With r²SCAN+rVV10, we obtain for a surface O atom (bonded to Si, and to Al of the adsorbate; 0.4 Å below the adsorbate-free surface's top heavy atom) beside the adsorbed product of the step Al-O-H* + Hf(NMe2)4 → Al-O-Hf(NMe2)3* + HNMe2 (earlier: AlMe3 monomer binds at O-H and loses Me as CH4, then H2O replaces the grafted group's Me with OH, releasing CH4 (twice)) on (101) face of alpha-cristobalite SiO₂ carrying 4.9 hydroxyls per square nanometre as single silanols (adsorbed at a surface density of 0.61 × 10¹⁴ per cm²) (remark: the product may have lower forms) a bond distance R(O–Si) of 1.59 Å and a distance from surface O to the bonded Al atom of the adsorbate of 1.72 Å.